## clean monoclinic HfO$_2$(001) surface, surface O atom (bonded to Hf, and to C of the adsorbate; 0.7 Å above the adsorbate-free surface's top heavy atom) beside reacted hexafluoroacetylacetone (enol) (split into C5HF6O2 (on Hf and O) and H (on O)), θ = 0.95 nm⁻²
r²SCAN ΔSCF on r²SCAN+rVV10 geometries results
remark: its lab check passed, but had no case like this; the surface is metastable, as it has a lower form; other products may be lower
O 1s binding energy (referenced to the vacuum level of the adsorbate-free surface, calibrated to one measured line): 536.73 eV
O 1s binding energy shift relative to the substrate peak: 0.69 eV
O 1s BE shift from the substrate line (initial-state part only): 0.00 eV
O 1s XPS shift due to final-state effects, measured from the substrate's own peak: 0.69 eV